With r2SCAN, we obtain for the (001) facet of Mn-Ru-Sn compound Mn2RuSn (I-4m2) (MnRu termination above MnSn and, on the other side, MnSn termination above MnRu) an average surface energy of the two slab faces of 1.66 J m-2 and an average tensile surface stress (τ11 + τ22)/2 of 1.7 N/m.
Calculations on the (001) surface of CuMg2InSe4 (Cm) (ending in Mg over Se and, on the other side, ending in Cu over Se) with r2SCAN+rVV10 yield an average surface energy of the two slab faces of 0.54 J m-2 and an average tensile surface stress (τ11 + τ22)/2 of -0.3 N/m.
Calculations on the (110) facet of zinc nickel oxide ZnNi2O4 (I4_1/a) (Zn termination above O and, on the other side, O termination above Ni2O2) with r2SCAN yield an average surface energy of the two slab faces of 1.18 J m-2 and an average tensile surface stress (τ11 + τ22)/2 of 1.3 N/m.
With r2SCAN, we obtain for the (100) facet of Cu3V2O9(O2) (C2/m) (O termination above 2 O and O and, on the other side, 2 O termination above 4 Cu) an average surface energy of the two slab faces of 0.67 J m-2 and an average tensile surface stress (τ11 + τ22)/2 of 1.0 N/m.
Calculations on the (111) surface of SrPtSi (P213) (ending in 3 Sr over 3 Pt and, on the other side, ending in 3 Si over Pt) with r2SCAN yield an average surface energy of the two slab faces of 1.25 J m-2 and an average tensile surface stress (τ11 + τ22)/2 of 0.4 N/m.
Calculations on the (10-11) facet of Sc-Pt-Zn compound Sc4Pt3Zn (R-3m) (Zn termination above Sc and, on the other side, Sc termination above Pt, Sc, Pt, Sc and Pt) with r2SCAN yield an average surface energy of the two slab faces of 1.50 J m-2 and an average tensile surface stress (τ11 + τ22)/2 of 1.4 N/m.
Calculations on the (100) facet of Nd-Au-Bi compound Nd3Au3Bi4 (I-43d) (NdAu termination above 2 Bi and, on the other side, 2 Bi termination above Nd2Au2) with r2SCAN+rVV10 yield an average surface energy of the two slab faces of 1.17 J m-2 and an average tensile surface stress (τ11 + τ22)/2 of 0.5 N/m.
Calculations on the (10-11) facet of scandium tantalum nitride ScTaN2 (P6_3/mmc) (Ta termination above N and Sc and, on the other side, N termination above Sc) with r2SCAN yield an average surface energy of the two slab faces of 2.56 J m-2 and an average tensile surface stress (τ11 + τ22)/2 of 2.6 N/m.
Calculations on the (11-21) facet of La-Ni-Zn compound LaNiZn (P-62m) (Zn termination above Ni and, on the other side, 2 Ni termination above 2 La) with r2SCAN yield an average surface energy of the two slab faces of 1.02 J m-2 and an average tensile surface stress (τ11 + τ22)/2 of 1.0 N/m.
Calculations on the (100) facet of Ca-Au-Ga compound Ca3Au2Ga4 (C2/m) (Ca termination above Ga and, on the other side, Au termination above Ga) with r2SCAN yield an average surface energy of the two slab faces of 0.92 J m-2 and an average tensile surface stress (τ11 + τ22)/2 of 0.3 N/m.
With r2SCAN+rVV10, we obtain for the (10-10) facet of Ge3Te2Se (P3m1) (half a plane of GeSe termination above GeTe) an average surface energy of the two slab faces of 0.50 J m-2 and an average tensile surface stress (τ11 + τ22)/2 of 0.3 N/m.
With r2SCAN, we obtain for the (10-11) facet of delafossite EuCuO2 (half a plane of O termination above Cu and, on the other side, half a plane of O termination above Eu) an average surface energy of the two slab faces of 1.20 J m-2 and an average tensile surface stress (τ11 + τ22)/2 of 0.2 N/m.
Calculations on the (10-11) surface of La3TiBi5 (P63/mcm) (ending in Bi over La and, on the other side, ending in LaBi over Bi) with r2SCAN+rVV10 yield an average surface energy of the two slab faces of 0.95 J m-2 and an average tensile surface stress (τ11 + τ22)/2 of 0.7 N/m.
With r2SCAN, we obtain for the (001) facet of Ca-Ni-Sn compound Ca2NiSn6 (Amm2) (2 Sn termination above 2 Sn and Ni and, on the other side, Ca termination above Sn) an average surface energy of the two slab faces of 0.46 J m-2 and an average tensile surface stress (τ11 + τ22)/2 of 0.1 N/m.
With r2SCAN, we obtain for the (10-11) facet of W-Ru compound WRu7 (P-6m2) (2 Ru termination above 2 Ru and WRu and, on the other side, 2 Ru termination above WRu) an average surface energy of the two slab faces of 3.31 J m-2 and an average tensile surface stress (τ11 + τ22)/2 of 3.9 N/m.
With r2SCAN, we obtain for the (10-10) facet of scandium iridium boride ScIr3B4 (P6_3/m) (Ir termination above ScIr and, on the other side, Ir termination above B) an average surface energy of the two slab faces of 2.25 J m-2 and an average tensile surface stress (τ11 + τ22)/2 of 2.5 N/m.
With r2SCAN, we obtain for the (101) facet of Sc-Au compound ScAu2 (I4/mmm) (half a plane of Au termination above Au and, on the other side, half a plane of Au termination above Sc) an average surface energy of the two slab faces of 1.65 J m-2 and an average tensile surface stress (τ11 + τ22)/2 of 1.0 N/m.
Calculations on the (10-11) surface of ZrMn6GaSn5 (P-6m2) (ending in GaSn over 3 Mn and, on the other side, ending in 2 Sn over 2 Mn) with r2SCAN yield an average surface energy of the two slab faces of 1.04 J m-2 and an average tensile surface stress (τ11 + τ22)/2 of 1.0 N/m.
With r2SCAN, we obtain for the (10-10) facet of scandium rhodium phosphide ScRh6P4 (P-6) (half a plane of Rh termination above Rh and P) an average surface energy of the two slab faces of 1.55 J m-2 and an average tensile surface stress (τ11 + τ22)/2 of 0.5 N/m.
Calculations on the (001) facet of MgCdGe2As4 (I-4) (half a plane of CdGe termination above 2 As) with r2SCAN+rVV10 yield an average surface energy of the two slab faces of 0.95 J m-2, an occupied surface-state energy referenced to the valence band top of 0.13 eV, a bulk CBM minus lowest unoccupied surface-state energy of 0.27 eV and an average tensile surface stress (τ11 + τ22)/2 of 0.7 N/m.
Calculations on the (013) facet of Ba-Mg-In-Al compound BaMgInAl2 (Imm2) (Al termination above In and, on the other side, Mg termination above Al) with r2SCAN yield an average surface energy of the two slab faces of 0.77 J m-2 and an average tensile surface stress (τ11 + τ22)/2 of 0.5 N/m.
With r2SCAN, we obtain for the (101) facet of Sr-Ir-In compound Sr2IrIn8 (P4/mmm) (In termination above In and Sr and, on the other side, In termination above Sr) an average surface energy of the two slab faces of 0.74 J m-2 and an average tensile surface stress (τ11 + τ22)/2 of 0.8 N/m.
Calculations on the (100) surface of Na3OCl (Pm-3m) (ending in NaCl over Na2O and, on the other side, ending in Na2O over NaCl) with r2SCAN yield an average surface energy of the two slab faces of 0.42 J m-2, an occupied surface-state energy referenced to the valence band top of 0.15 eV, a bulk CBM minus lowest unoccupied surface-state energy of 0.19 eV and an average tensile surface stress (τ11 + τ22)/2 of 0.6 N/m.
Calculations on the (001) facet of Sr-Pd-Sn compound SrPdSn3 (I4mm) (Sr termination above Sn and, on the other side, Pd termination above 2 Sn) with r2SCAN yield an average surface energy of the two slab faces of 0.76 J m-2 and an average tensile surface stress (τ11 + τ22)/2 of -0.2 N/m.